First-principles data

When a neutral As vacancy in In4P3As [I-42m] (32-atom cell) is calculated with r2SCAN meta-GGA, the average outward displacement of the defect's nearest neighbors is -0.221 Å and the maximum atomic displacement in the host lattice is 0.229 Å.
We ran r²SCAN+D3(BJ) on a neutral sulfur vacancy (site 3 of 3) in Mo$_{4}$Se$_{5}$S$_{3}$ [Cm] (24-atom cell) and found that its average outward displacement of the defect's nearest neighbors is -0.028 Å and its maximum atomic displacement in the host lattice is 0.075 Å.
When a neutral Ge-on-Te antisite in Ge3SSeTe [Cm] (24-atom cell) is calculated with GGA-PBEsol, the average outward displacement of the defect's nearest neighbors is -0.250 Å and the maximum atomic displacement in the host lattice is 0.326 Å.
When a neutral gallium vacancy (site 4 of 5) in Ga$_{5}$InP$_{6}$ [P1] (24-atom cell) is calculated with GGA-PBE, the average outward displacement of the defect's nearest neighbors is -0.160 Å and the maximum atomic displacement in the host lattice is 0.383 Å.
When a neutral carbon vacancy in Zr$_{4}$C$_{3}$N [Pm$\bar{3}$m] (32-atom cell) is calculated with GGA-PBEsol, the average outward displacement of the defect's nearest neighbors is 0.083 Å and the maximum atomic displacement in the host lattice is 0.086 Å.
When a neutral Cu vacancy (site 4 of 4) in InCu7O4 [C2/m] (24-atom cell) is calculated with r2SCAN meta-GGA, the average outward displacement of the defect's nearest neighbors is 0.088 Å and the maximum atomic displacement in the host lattice is 0.120 Å.
When a neutral silicon vacancy (site 1 of 2) in GeSi$_{5}$N$_{8}$ [I$\bar{4}$] (28-atom cell) is calculated with GGA-PBE, the average outward displacement of the defect's nearest neighbors is 0.124 Å and the maximum atomic displacement in the host lattice is 0.196 Å.
When neutral titanium on the ruthenium site in B2 RuTi [Pm$\bar{3}$m] (32-atom cell) is calculated with GGA-PBE, the average outward displacement of the defect's nearest neighbors is 0.030 Å and the maximum atomic displacement in the host lattice is 0.030 Å.
When a neutral oxygen vacancy (site 2 of 2) in AlGaSc$_{2}$O$_{6}$ [R3] (40-atom cell) is calculated with GGA-PBEsol, the average outward displacement of the defect's nearest neighbors is -0.066 Å and the maximum atomic displacement in the host lattice is 0.551 Å.
When neutral silicon on the nickel site in NiPtSi$_{2}$ [Pmc2$_{1}$] (32-atom cell) is calculated with GGA-PBEsol, the average outward displacement of the defect's nearest neighbors is 0.053 Å and the maximum atomic displacement in the host lattice is 0.153 Å.
When a neutral selenium vacancy (site 5 of 7) in Ga$_{8}$TeSe$_{7}$ [P3m1] (48-atom cell) is calculated with PBE+D3(BJ), the average outward displacement of the defect's nearest neighbors is -0.375 Å and the maximum atomic displacement in the host lattice is 0.375 Å.
When a neutral antimony vacancy (8-fold site) in GaHf$_{2}$Sb$_{3}$ [P$\bar{4}$m2] (24-atom cell) is calculated with r2SCAN meta-GGA, the average outward displacement of the defect's nearest neighbors is -0.076 Å and the maximum atomic displacement in the host lattice is 0.202 Å.
We ran DFT-LDA on a neutral Hf vacancy (site 2 of 2) in Hf3TiC4 [R-3m] (32-atom cell) and found that its average outward displacement of the defect's nearest neighbors is 0.074 Å and its maximum atomic displacement in the host lattice is 0.074 Å.
We ran PBE+D3(BJ) on a neutral Zr-on-Hf antisite in Hf2ZrSe6 [P-3m1] (36-atom cell) and found that its average outward displacement of the defect's nearest neighbors is 0.017 Å and its maximum atomic displacement in the host lattice is 0.018 Å.
We ran GGA-PBEsol on a neutral N vacancy in CdZnC4N4S4 [I-4] (28-atom cell) and found that its average outward displacement of the defect's nearest neighbors is -0.790 Å and its maximum atomic displacement in the host lattice is 0.871 Å.
When neutral scandium on the antimony site in half-Heusler PtScSb [F$\bar{4}$3m] (24-atom cell) is calculated with r2SCAN meta-GGA, the average outward displacement of the defect's nearest neighbors is -0.064 Å and the maximum atomic displacement in the host lattice is 0.064 Å.
We ran GGA-PBEsol on a neutral oxygen vacancy (site 8 of 8) in Al$_{4}$ZnCdO$_{8}$ [Cm] (28-atom cell) and found that its average outward displacement of the defect's nearest neighbors is -0.101 Å and its maximum atomic displacement in the host lattice is 0.457 Å.
When a neutral S-on-W antisite (site 2 of 3) in W3MoS2Se6 [P3m1] (36-atom cell) is calculated with PBE+D3(BJ), the average outward displacement of the defect's nearest neighbors is 0.063 Å and the maximum atomic displacement in the host lattice is 0.134 Å.
When a neutral phosphorus vacancy (site 3 of 3) in Ga$_{5}$P$_{3}$AsSb [Cm] (30-atom cell) is calculated with r2SCAN meta-GGA, the average outward displacement of the defect's nearest neighbors is -0.190 Å and the maximum atomic displacement in the host lattice is 0.579 Å.
When neutral nickel on the aluminum site (next to 6 Al, 2 Rh and 6 Ru) in Al$_{4}$NiRhRu$_{2}$ [Pmm2] (32-atom cell) is calculated with r2SCAN meta-GGA, the average outward displacement of the defect's nearest neighbors is -0.015 Å and the maximum atomic displacement in the host lattice is 0.036 Å.
We ran GGA-PBEsol on a neutral S-on-Se antisite in YbTlSSe [R3m] (28-atom cell) and found that its average outward displacement of the defect's nearest neighbors is -0.063 Å and its maximum atomic displacement in the host lattice is 0.072 Å.
We ran r2SCAN meta-GGA on a neutral Zr vacancy (site 2 of 3) in Zr6CN5 [P-3m1] (36-atom cell) and found that its average outward displacement of the defect's nearest neighbors is 0.126 Å and its maximum atomic displacement in the host lattice is 0.138 Å.
We ran GGA-PBEsol on a neutral oxygen vacancy in tetragonal lanthanum oxide fluoride (24-atom cell) and found that its average outward displacement of the defect's nearest neighbors is 0.030 Å and its maximum atomic displacement in the host lattice is 0.035 Å.
When a neutral tellurium vacancy (6-fold site) in Sb$_{4}$Se$_{3}$Te$_{3}$ [P$\bar{1}$] (30-atom cell) is calculated with PBE+D3(BJ), the average outward displacement of the defect's nearest neighbors is -0.196 Å and the maximum atomic displacement in the host lattice is 0.291 Å.